Calculated properties

DFT-PBE gives copper indium diselenide (CuInSe2) (R-3m) a ΔHf of -0.3 eV per atom. Experimentally, CuInSe2 (I-42d) has a formation enthalpy of -200 kJ/mol. DFT-PBEsol predicts that tantalum diarsenide (TaAs2) (I4/mmm) has a ΔHf of -0.3 eV per atom. DFT (LDA) gives CaZnSbF (P4/nmm) a ΔHf of -1.8 eV per atom. DFT-PBEsol predicts that lanthanum aluminum germanide (LaAlGe) (P4/nmm) has a ΔHf of -0.5 eV per atom. DFT (LDA) gives Mo2RuCu (P4mm) (remark: doubtful: it includes the strain energy of another functional's geometry) a ΔHf of 0.3 eV per atom. DFT-r2SCAN gives TiWC (P3m1) a ΔHf of -0.6 eV per atom. AM05 gives CaIrSi3 (I4mm) a ΔHf of -0.7 eV per atom. DFT (LDA) gives rock-salt strontium oxide a ΔHf of -3.1 eV per atom. Experiment gives it a formation enthalpy of -592 kJ/mol (298 K). DFT (LDA) gives Al2PAs (R-3m) a ΔHf of -0.3 eV per atom. DFT-PBEsol predicts that W3Ag (Pm-3m) has a ΔHf of 0.5 eV per atom. MACE-MPA-0 (machine-learned potential) predicts that Ta3Ni (Pm-3m) has a ΔHf of 0.0 eV per atom. PET-OMat-S (machine-learned potential) gives HfZrV2N4 (Cmmm) (remark: not the ground state) a ΔHf of -1.4 eV per atom.